Computed values

Calculations on a (110) slab of Ga3AsN2 in Cmc21 (film thickness 10.3 Å) with HSE03 yield a calculated Eg^dir of 2.184 eV. Calculations on a (010) slab of Sc3AlN4 in C2/m (film thickness 7.7 Å) with DFT-r2SCAN yield a calculated Eg^dir of 0.928 eV. With DFT-PBE, we obtain for Janus SnSSe in P3m1 a calculated Eg^dir of 1.237 eV. Calculations on BaSrF4 in P4/nmm with DFT-r2SCAN yield a calculated Eg^dir of 7.428 eV. Calculations on a (010) slab of Be3ZnSTeSe2 in Cm (film thickness 3.8 Å) with HSE06@PBE yield a calculated Eg^dir of 2.980 eV. With HSE03, we obtain for AgLiCl2 in R-3m a calculated Eg^dir of 4.250 eV. With PBEsol+D3(BJ), we obtain for a (010) slab of Cd2HgSeTe2 in Imm2 (film thickness 9.2 Å) a calculated Eg^dir of 0.932 eV. Calculations on Al4As3Sb in R3m with DFT-HSE06 yield a calculated Eg^dir of 1.380 eV. Calculations on a (001) slab of AlSc2N3 in Immm (film thickness 13.9 Å) with DFT-PBE yield a calculated Eg^dir of 0.671 eV. With DFT-PBEsol, we obtain for GeC5 in P3m1 a calculated Eg^dir of 2.330 eV. With HSE06@PBE, we obtain for the (11-20) surface of Mg2AsI in R3m (6.6 Å film) a calculated Eg^dir of 2.091 eV. With AM05, we obtain for a (10-10) slab of wurtzite AlP (film thickness 10.1 Å) a calculated Eg^dir of 1.876 eV. Experiment gives bulk AlP (zincblende, F-43m) a smallest direct gap of 3.62 eV (300 K, excitonic gap, photoluminescence).